First-principles data

compound  symmetry  method  remark  heat of formation [eV/atom]
Au2PdSn  No. 160  HSE06  -  -0.1
Ge2SSe3  No. 12  PET-OMat-S (machine-learned potential)  doubtful: it includes the strain energy of another functional's geometry  -0.1
Hf2ZrC2  No. 166  r2SCAN-L  -  -0.9
ScIr2CuB2  No. 65  MS0  doubtful: it includes the strain energy of another functional's geometry  -0.4